At the r2SCANh level, TlIn4Al6IrO18 (space group P312) shows a ΔE$_{f}$ of -2.37 eV per atom.
According to r2SCAN+U, the nickel technetium oxide NiTc$_{2}$O$_{8}$ (space group P$\bar{3}$c1) (remark: the magnetic order is undecided) has a magnetic moment of 0.18 μ_B/atom.
According to r2SCAN+D4, BiAsSe$_{3}$ (space group C2/m) has a shear modulus of elasticity of 16 GPa and an elastic modulus of 39 GPa.
According to r2SCAN+rVV10, the (001) surface of Ra3ZnTe4 (space group Pnma) has an ionization energy of 4.81 eV.
According to PBEsol, the lanthanum scandium germanide LaScGe$_{3}$ (space group P6$_{3}$/mmc) has a calculated E$_{gap}$ of 0.00 eV.
At the r2SCAN level, the Lu-Ru-Al compound Lu$_{2}$RuAl (space group P4/mmm) shows a shear modulus of elasticity of 57 GPa and an elastic modulus of 143 GPa.
At the r2SCAN level, lutetium(III) selenide (space group P$\bar{1}$) shows a ΔE$_{f}$ of -2.06 eV per atom.
According to HSE06, the barium beryllium aluminum oxide Ba$_{2}$Be$_{2}$Al$_{2}$O$_{7}$ (space group P312) has a calculated minimum direct band gap of 5.77 eV.
According to r2SCAN+rVV10, the magnesium tungsten nitride Mg$_{3}$WN$_{4}$ (space group Pmn2$_{1}$) has a mass per unit volume of 5.06 g/cc, an E$_{hull}$ (compound itself excluded from the hull) of 27 meV/atom and a cohesive energy E$_{c}$ of 5.21 eV per atom.
At the r2SCAN level, Ti2VSi2 (space group P4/mbm) (remark: the magnetic order is undecided) shows a maximum local moment m$_{max}$ of 0.59 Bohr magnetons, a saturation magnetic polarisation J$_{s}$ of 0.00 T, a magnitude of the spin polarization at the Fermi level of 0.00 % and a min(E$_{non}$-FM) − E$_{FM}$ of -3 meV per magnetic atom.
According to NEVPT2, MgPdUO6 (space group P312) has a position of the ³T_2(³F) band of Ni²⁺ of 0.80 eV, an E(³T_1(F)) of Ni²⁺ of 1.38 eV and a Ni²⁺ ³T_1(P) band position of 3.06 eV.
At the r2SCAN+U level, Mo$_{8}$PtCo$_{7}$Sr$_{16}$O$_{48}$ (space group P$\bar{1}$) shows a magnetic moment of 0.04 μ_B/atom.
At the r2SCAN level, thallium hexafluoroantimonate (space group R$\bar{3}$) shows a bulk elastic modulus of 20 GPa.
According to SCAN, Cr$_{2}$C$_{6}$SbTe$_{2}$ (space group P$\bar{6}$m2) has a calculated E$_{gap}$ of 0.00 eV.
According to r2SCAN, the scandium hafnium nitride Sc$_{6}$Hf$_{2}$N$_{7}$ (space group P$\bar{1}$) has a shear modulus of elasticity of 155 GPa and an elastic modulus of 369 GPa.
At the r2SCAN+rVV10 level, the titanium niobium germanide TiNbGe$_{4}$ (space group F222) shows a bulk elastic modulus of 140 GPa.